DFT-r2SCAN gives an O atom (bonded to 1 In, 1 Ga and 1 Zn; 3.55 Å from the defect) at an O vacancy holding one H (charge -1; as H on metal; the missing O was bonded to 2 Ga and 2 Zn; nearest metals Ga at 1.8 Å, Zn at 2.2 Å, Ga at 2.4 Å, Zn at 3.3 Å and Ga at 3.6 Å) in In-Ga-Zn oxide (amorphous, 1:3:2 metal atomic ratio) (remark: such values missed their lab check; a learned potential made the glass; metals trap two of the electrons, and in HSE06 such forms are almost never as stable as charge +1) an oxygen-17 quadrupolar coupling C_Q of 6.53 MHz and a quadrupole asymmetry parameter η of 0.25.

HSE06 on r²SCAN geometries gives an O atom (bonded to 4 Zn; 3.17 Å from the defect) at an O vacancy (charge 0; the missing O was bonded to 1 In and 3 Zn; nearest metals Zn at 1.7 Å, Zn at 1.9 Å, Zn at 2.0 Å, In at 2.6 Å and Zn at 3.1 Å) in amorphous In-Zn oxide (In:Zn = 1:5) (remark: such values missed their lab check; a learned potential made the glass; it may ionize in a larger cell; the sign means little, as η is near 1) an oxygen-17 quadrupolar coupling C_Q of -1.89 MHz.